## bare W(110), reaction [C4H9S]* + MoCp2H2 → H* + [C4H9S]MoH(C5H5)2 (MoCp2H2 = bis(cyclopentadienyl)dihydridomolybdenum) at a full inhibitor layer of butanethiol (bound by BuSH → C4H9S* + ½ H2; 6.1 per nm²), 1.48 nm² cell, gas at 10 Pa
transition-state theory on rev-vdW-DF2//r2SCAN+rVV10 results
remark: not checked against measurements; from a constrained structure, not a true saddle; with estimated vibrations
log10 of the forward rate constant from the adsorbed state (s⁻¹) at 250 °C: -49.2

## clean TiN(100), reaction Ru(EtCp)(NC4H4) → C11H12NRu* + H* (by C-H scission, on the surface's metal atoms; Ru(EtCp)(NC4H4) = (ethylcyclopentadienyl)(pyrrolyl)ruthenium) at a full inhibitor layer of aniline (bound by aniline → C6H6N* + ½ H2; 4.5 per nm²), less one molecule per cell,, 1.78 nm² supercell
rev-vdW-DF2//r2SCAN+rVV10 results
remark: not checked against measurements; other bonds change too
ΔE, separated reactants → adsorbed products: 0.36 eV

## Cl-terminated monoclinic HfO2(-111) (2.3 terminal and 6.9 bridging Cl nm⁻²), reaction Cl* + MoF6 → F* + MoF5Cl, in-plane cell area 1.31 nm², pressure of the gas 10 Pa
transition-state theory on rev-vdW-DF2//r2SCAN+rVV10 results
remark: this method missed its lab check on sticking probabilities; includes the strain of a crowded layer; the saddle covers only part of the step
log10 of the net rate per site in s⁻¹ at 150 °C, ignoring competing reactions: -10.2
log10 of the net rate per site in s⁻¹ at 250 °C, ignoring competing reactions: -8.4
log10 of the net rate per site in s⁻¹ at 350 °C, ignoring competing reactions: -7.2
log10 of the net rate per site in s⁻¹ at 450 °C, ignoring competing reactions: -6.3

## amorphous Al2O3 with 7.2 OH per nm², reaction O-H* + MoO2Cl2 → O-MoO2Cl* + HCl at a full inhibitor layer of pinacolborane (bound by HBpin + H* → BC6H12O2* + H2; 2.7 per nm²), 1.11 nm² cell
ωB97M-V//r2SCAN+rVV10 results
remark: not checked against measurements; one patch of a glass that a learned potential made; the slab has a lower form
ΔE, separated reactants → adsorbed products: -0.09 eV
overall reaction energy, separated reactants to separated products: 0.03 eV

## amorphous SiO2 with 4.1 OH per nm², reaction [C6H6O3P]* + Ru(tmm)(CO)3 → [C6H6O3P]Ru(tmm)(CO)2* + CO (Ru(tmm)(CO)3 = tricarbonyl(trimethylenemethane)ruthenium) at a full inhibitor layer of phenylphosphonic acid (bound by PhPO3H2 + OH* → PC6H6O3* + H2O; 3.4 per nm²), 1.45 nm² cell
r2SCAN+rVV10 results
remark: not checked against measurements; an unconfirmed saddle; one patch of a glass that a learned potential made; the slab has a lower form
ΔETS (vs. separated reactants): 1.30 eV
Ea from the adsorbed state: 1.89 eV

## bare Ru(0001), bis(ethylcyclopentadienyl)ruthenium adsorbed on a full inhibitor layer of phenol (bound by phenol → C6H5O* + ½ H2; 2.5 per nm²), less one molecule per cell,, 1.57 nm² cell, gas at 10 Pa
transition-state theory on optB88-vdW//r2SCAN+rVV10 results
remark: not checked against measurements; with estimated vibrations
lg θeq for molecular adsorption at 250 °C, with no reactions considered: -4.2

## clean (111) facet of Cu, tricarbonyl(trimethylenemethane)ruthenium adsorbed on a full inhibitor layer of HCOOH (bound by HCOOH → CHO2* + ½ H2; 6.7 per nm²), less one molecule per cell,, 1.48 nm² supercell
r2SCAN+rVV10 results
remark: not checked against measurements
adsorption energy for molecular (undissociated) adsorption, negative if favorable: -0.79 eV